DFT results

According to r2SCAN, trigonal Cr1 Se2 (space group P-3m1, No. 164) has a DOS within ~0.2 eV of EF of 0.502 states/eV per atom, a mean carrier speed at the Fermi energy of 4.633 10⁵ m/s, a spin polarization near EF of 49.94 % and a largest single-site spin moment (m_max) of 2.916 Bohr magnetons.